Computed values

GaSiO3 (P-31m) was studied in DFT (PBEsol), where its lowest q = 0 optical phonon frequency ν_opt (minus sign if imaginary) equals 128.7 cm⁻¹.
SrZnTeO5 (C2/c) was studied in DFT (PBEsol), where its lowest q = 0 optical phonon frequency ν_opt (minus sign if imaginary) equals 47.74 cm⁻¹.
AgLaF4 (P4/mmm) was studied in PET-OMAD-S (machine-learned potential), where its lowest q = 0 optical phonon frequency ν_opt (minus sign if imaginary) equals 142.6 cm⁻¹.
In3Al2P2Sb3 (R3m) (biaxially strained by +3% in the (0001) plane, cell otherwise fixed) was studied in DFT (PBEsol), where its lowest q = 0 optical phonon frequency ν_opt (minus sign if imaginary) equals 30.60 cm⁻¹.
Within PET-OMAD-S (machine-learned potential), Sc2BN3 (C2/m) is found to have a lowest q = 0 optical phonon frequency ν_opt (minus sign if imaginary) of -306.3 cm⁻¹.
cinnabar (mercury sulfide) (P3_221) was studied in PET-OMAD-S+D3(BJ) (machine-learned potential), where its lowest q = 0 optical phonon frequency ν_opt (minus sign if imaginary) equals 36.19 cm⁻¹.
ordered HgSe0.375Te0.625 (P3m1) was studied in PET-OMAD-S (machine-learned potential), where its lowest q = 0 optical phonon frequency ν_opt (minus sign if imaginary) equals 11.15 cm⁻¹.
GaAl3As3Sb (Cm) was studied in GFN1-xTB (tight binding), where its lowest q = 0 optical phonon frequency ν_opt (minus sign if imaginary) equals 10.88 cm⁻¹.
Within r2SCAN meta-GGA, In4Ga2As3Sb3 (P3m1) is found to have a lowest q = 0 optical phonon frequency ν_opt (minus sign if imaginary) of 25.82 cm⁻¹.
Ag2ZnSiS4 (I-4) was studied in DFT (PBEsol), where its lowest q = 0 optical phonon frequency ν_opt (minus sign if imaginary) equals 32.30 cm⁻¹, its mean high-frequency relative permittivity equals 6.936, its direction-averaged n(0) equals 2.634 and its optical anisotropy Δn (ne − no) equals -0.070.
Measurements on unstrained MgAl2O4 (Fd-3m) find a thermal conductivity of 15 W/(m K) (ceramic). Measurements on unstrained MgAl2O4 (spinel, Fd-3m) find a thermal conductivity of 14.6 W/(m K) (298 K). MgAl2O4 spinel (Fd-3m) (-4.5% uniaxial strain along [111]) was studied in r2SCAN meta-GGA, where its lowest q = 0 optical phonon frequency ν_opt (minus sign if imaginary) equals 262.7 cm⁻¹, its mean phonon thermal conductivity κph at a temperature of 300 K equals 41.44 W/m·K, its lattice thermal conductivity κ⊥ (normal to c) at room temperature equals 39.98 W/m·K, its c-axis lattice thermal conductivity at room temperature equals 44.34 W/m·K and its average lattice thermal conductivity of the isotopically pure crystal at room temperature equals 41.97 W/m·K.
Within r2SCAN meta-GGA, ordered SnS1.5Se0.5 (Ima2) ((001) biaxial strain, ε = -1%) is found to have a lowest q = 0 optical phonon frequency ν_opt (minus sign if imaginary) of 59.65 cm⁻¹, a mean phonon thermal conductivity κph at a temperature of 300 K of 5.537 W/m·K and an average lattice thermal conductivity of the isotopically pure crystal at room temperature of 5.620 W/m·K.